First-principles data

Crystal & Space group & Theory & Remark & Formation energy referenced to the C222 phases of Ga$_{5}$AlSb$_{6}$ and Ga$_{5}$AlAs$_{6}$ [meV atom⁻¹] \\
\hline
monoclinic Ga$_{5}$AlSbAs$_{5}$ & P2 & LDA & doubtful: it includes the strain energy of another functional's geometry & 10.61 \\